Calculated properties

BeAs in P4/nmm; r²SCAN+rVV10; theoretical density 4.09 g/cm³; cohesive energy of the solid 3.39 eV/atom; D(E_F) 0.23 per eV per atom
CsSbO2 in C2/c; r²SCAN; magnetic moment per atom 0.00 μB/atom